Formula & Symmetry & Case & Theory & Remark & Result \\
\hline
tetragonal ordered Cd0.4Zn0.6Se & I-4m2 & (100) face, thickness t = 8.2 Å & GGA-PBEsol & - & E_vac − E_VBM 5.62 eV \\
tetragonal Y3Ag2In & P4/mmm & - & GGA-PBEsol & - & average DOS within approximately ±0.2 eV of the Fermi level 0.743 states/eV per atom; Hill-averaged shear modulus GH 29.35 GPa; Young's modulus E in the Hill approximation 77.44 GPa; elastic tensor component C11 93.56 GPa; elastic tensor component C12 57.52 GPa; elastic tensor component C13 60.77 GPa \\
delafossite LaCuO2 & R-3m & Cd replacing Cu, 12.5% Cd-doped & HSE & - & calculated widest gap in the density of states around EF 2.123 eV; calculated energy gap between occupied and unoccupied states 0.763 eV; total magnetic moment per cell 1 Bohr magnetons; max. atomic spin moment ms 0.151 Bohr magnetons \\
monoclinic ZnGePAs & Cc & - & DFT-LDA & - & mean atomic volume 20.9 Å3/atom \\
MgIrCuAl & F-43m & neutral Al vacancy, 32-atom cell, from the pure elements & GGA-PBEsol & doubtful & formation energy 2.96 eV \\
tetragonal RuCo2Cu & I-4m2 & neutral Ru antisite on the Cu site, 36-atom supercell & GGA-PBEsol & doubtful & average DOS within approximately ±0.4 eV of the Fermi level 1.434 states/eV per atom; spin polarization around the Fermi energy -5.29 %; total magnetic moment per cell 4.876 Bohr magnetons; max. atomic spin moment ms 1.072 Bohr magnetons \\
tetragonal Cu5Al2Si & I4/mmm & (100) face, thickness t = 9.4 Å & r²SCAN & - & electron work function 4.56 eV \\
SrTaIr2Al & I-4m2 & (100) surface, 4.2 Å film & r²SCAN & - & surface energy per unit area 1.55 J/m2 \\
trigonal Zr4SnSe5Te5 & P3m1 & Bi replacing Te (site 5 of 5), 1 out of 15 & HSE06+D3(BJ) & - & energy of substitution 1.86 eV \\
CaIrGaSn & Cmc21 & - & r²SCAN & - & a-axis lattice constant 4.276 Å; b-axis length 10.60 Å; c lattice constant 7.284 Å \\
Cd5S2Se3 & R3m & (11-20) surface, 6.3 Å film & rev-vdW-DF2 & - & E_vac − E_VBM 5.82 eV \\
cubic TiNiCuZn & F-43m & Zr replacing Ti, 1 out of 8 & HSE & - & average DOS within approximately ±0.4 eV of the Fermi level 0.560 states/eV per atom \\
tetragonal TiMoGa & I4mm & Al replacing Ga, 1 out of 9 & r²SCAN & - & average DOS within approximately ±0.4 eV of the Fermi level 0.871 states/eV per atom \\
tetragonal YAu4Sn & P4/mmm & (101) face, thickness t = 13.5 Å & HSE & - & calculated VBM–CBM gap 0.00 eV \\
orthorhombic RuSn4 & Ccce & - & r²SCAN & - & formation energy -0.03 eV atom⁻¹ \\
orthorhombic BaNiGe & Pnma & (010) face, thickness t = 4.2 Å & GGA-PBEsol & - & CBM depth below vacuum 2.40 eV \\
monoclinic FeIr2 & P2_1/m & neutral O interstitial, 24-atom supercell & HSE & - & average DOS within approximately ±0.4 eV of the Fermi level 0.538 states/eV per atom; spin polarization around the Fermi energy -2.44 %; total magnetic moment per cell 1.35 Bohr magnetons; max. atomic spin moment ms 3.477 Bohr magnetons \\
Y2NiN2 & I4/mmm & Mn substituting for Ni, 1 in 5 & r²SCAN & - & energy of substitution 0.03 eV \\
Al2Ga2PSb3 & Amm2 & - & DFT-LDA & doubtful: it includes the strain energy of another functional's geometry & formation energy -0.18 eV atom⁻¹ \\
rhombohedral CsIF6 & R-3 & (11-20) face, thickness t = 12.2 Å & HSE & - & E_vac − E_VBM 8.22 eV \\
orthorhombic ZrSnS4 & Pmc2_1 & 2D form, 1L & HSE06+D3 & - & E_vac − E_VBM 7.26 eV \\
tetragonal ordered Sc2Te0.75S0.25 & I4mm & - & PET-MAD-S 1.6 (machine-learned potential) & - & Hill-averaged shear modulus GH 25.83 GPa; Young's modulus E in the Hill approximation 64.88 GPa; highest Gamma-point phonon wavenumber of the calculated cell 302.1 cm^-1; ν_VRH 0.256; longitudinal sound velocity vl (polycrystalline) 4.275 km s⁻¹; vt (polycrystal) 2.449 km s⁻¹ \\
Sc2Co3Al & - & film with its surfaces parallel to the (10-10) planes, ≈9-Å-thick layer with the outermost Co substituted by Ni, indices in the ordered crystal's lattice basis & HSE & - & calculated VBM–CBM gap 0.00 eV \\
Ca2PbI6 & P-31m & - & r²SCAN+rVV10 & - & calculated widest gap in the density of states around EF 3.668 eV; calculated energy gap between occupied and unoccupied states 3.668 eV \\
monoclinic Pd8AuIn2 & C2/m & (110) face, thickness t = 7.7 Å & r²SCAN+SOC & - & electron work function 4.60 eV \\
monoclinic Mn2TiSe4 & Cm & (010) face, thickness t = 3.5 Å & HISS & - & E_vac − E_VBM 6.67 eV \\
tetragonal VW2 & I4/mmm & (001) face, thickness t = 13.9 Å & GGA-PBEsol & - & electron work function 4.35 eV \\
VRu5 & P1 & - & GGA-PBEsol & - & average DOS within approximately ±0.4 eV of the Fermi level 0.913 states/eV per atom \\
trigonal YScAu2Ge2 & P3m1 & (11-20) face, thickness t = 8.7 Å & rMS-RPBEl & - & electron work function 3.78 eV \\
CdHgSeTe & R3m & (11-20) surface, 8.9 Å film & HSE & - & calculated minimum direct energy gap 1.595 eV \\
Ag2CdSiS4 & Pmn21 & Zn substituting for Ag, 1 in 8 & PET-OMat-S (machine-learned potential) & - & energy of substitution -0.35 eV \\
CaIn2SnTe4 & P2/m & - & MGGAC & - & average DOS within approximately ±0.4 eV of the Fermi level 0.398 states/eV per atom \\